Calculated properties

Ag$_5$Co$_2$F$_{12}$ in C2/m by r²SCAN+U shifted to the HSE06 gap => calculated energy difference ΔE (absorption onset minus band gap) 0.04 eV, absorption threshold for vertical transitions at α = 10 μm⁻¹ 1.64 eV, direct-transition absorption coefficient α(589 nm) 24 per μm, ideal solar cell efficiency for a 0.5 μm thick absorber with direct absorption only 28.6 %
Na3Sm2TbTe6 in C2/m by r²SCAN+rVV10 shifted to the HSE06 gap (remark: 4f levels left out) => calculated energy difference ΔE (absorption onset minus band gap) 1.04 eV, absorption threshold for vertical transitions at α = 10 μm⁻¹ 2.83 eV, direct-transition absorption coefficient α(589 nm) 0.00 per μm, ideal solar cell efficiency for a 0.5 μm thick absorber with direct absorption only 4.5 %
double perovskite IrNaO$_6$Sm$_2$ by r²SCAN shifted to the HSE06 gap (remark: 4f levels left out) => calculated energy difference ΔE (absorption onset minus band gap) 0.00 eV, absorption threshold for vertical transitions at α = 10 μm⁻¹ 1.56 eV, direct-transition absorption coefficient α(589 nm) 8.9 per μm, ideal solar cell efficiency for a 0.5 μm thick absorber with direct absorption only 29.0 %
Cl$_9$Cr$_2$NaRb$_3$ in P$\bar{3}$m1 by r²SCAN+U+rVV10 shifted to the HSE06 gap => calculated energy difference ΔE (absorption onset minus band gap) 0.01 eV, absorption threshold for vertical transitions at α = 10 μm⁻¹ 0.67 eV, direct-transition absorption coefficient α(589 nm) 1.9 per μm, ideal solar cell efficiency for a 0.5 μm thick absorber with direct absorption only 13.3 %
Rb₃KCr₂Cl₉ in P3̄m1 by r²SCAN+U+rVV10 shifted to the HSE06 gap => calculated energy difference ΔE (absorption onset minus band gap) 0.01 eV, absorption threshold for vertical transitions at α = 10 μm⁻¹ 0.69 eV, direct-transition absorption coefficient α(589 nm) 0.85 per μm, ideal solar cell efficiency for a 0.5 μm thick absorber with direct absorption only 14.4 %
NpO$_8$PuY$_2$ in Pmmm by r²SCAN shifted to the HSE06 gap => calculated energy difference ΔE (absorption onset minus band gap) 0.27 eV, absorption threshold for vertical transitions at α = 10 μm⁻¹ 1.92 eV, ideal solar cell efficiency for a 0.5 μm thick absorber with direct absorption only 20.6 %
Ag3IO6 in C2/m by r²SCAN shifted to the HSE06 gap => calculated energy difference ΔE (absorption onset minus band gap) 0.06 eV, absorption threshold for vertical transitions at α = 10 μm⁻¹ 0.97 eV, direct-transition absorption coefficient α(589 nm) 44 per μm, ideal solar cell efficiency for a 0.5 μm thick absorber with direct absorption only 28.4 %
At$_2$BrTl$_3$ in Immm by r²SCAN shifted to the HSE06 gap + SOC => calculated energy difference ΔE (absorption onset minus band gap) 0.03 eV, absorption threshold for vertical transitions at α = 10 μm⁻¹ 2.23 eV, direct-transition absorption coefficient α(589 nm) 7.5 per μm, ideal solar cell efficiency for a 0.5 μm thick absorber with direct absorption only 28.9 %
K$_3$NaSn$_2$Zn$_2$ in Pm by r²SCAN shifted to the HSE06 gap => calculated energy difference ΔE (absorption onset minus band gap) 0.39 eV, absorption threshold for vertical transitions at α = 10 μm⁻¹ 1.72 eV, direct-transition absorption coefficient α(589 nm) 44 per μm, ideal solar cell efficiency for a 0.5 μm thick absorber with direct absorption only 9.6 %
AsCsHTl in P3m1 by r²SCAN+rVV10 shifted to the HSE06 gap => calculated energy difference ΔE (absorption onset minus band gap) 0.45 eV, absorption threshold for vertical transitions at α = 10 μm⁻¹ 2.15 eV, direct-transition absorption coefficient α(589 nm) 8.4 per μm, ideal solar cell efficiency for a 0.5 μm thick absorber with direct absorption only 19.3 %
MgMnSe$_2$ in P4/mmm by r²SCAN shifted to the HSE06 gap => calculated energy difference ΔE (absorption onset minus band gap) 0.48 eV, absorption threshold for vertical transitions at α = 10 μm⁻¹ 3.38 eV, direct-transition absorption coefficient α(589 nm) 0.00 per μm, ideal solar cell efficiency for a 0.5 μm thick absorber with direct absorption only 5.4 %
PPbRb in P3m1 by r²SCAN+rVV10 shifted to the HSE06 gap => calculated energy difference ΔE (absorption onset minus band gap) 0.11 eV, absorption threshold for vertical transitions at α = 10 μm⁻¹ 1.78 eV, direct-transition absorption coefficient α(589 nm) 20 per μm, ideal solar cell efficiency for a 0.5 μm thick absorber with direct absorption only 25.4 %